DFT results

| Compound | Space group | System | Theory | Result |
|---|---|---|---|---|
| Ga₂Al₃P₂Sb₃ | R3m | at 3 GPa | PET-OMAD-S (machine-learned potential) | lowest zone-center optical phonon frequency (negative if imaginary) 32.99 cm^-1 |
| WTa₂V₃C₃ | P3m1 | - | HSE06 | electronic density of states near the Fermi level (within about 0.2 eV) 0.334 states/eV per atom |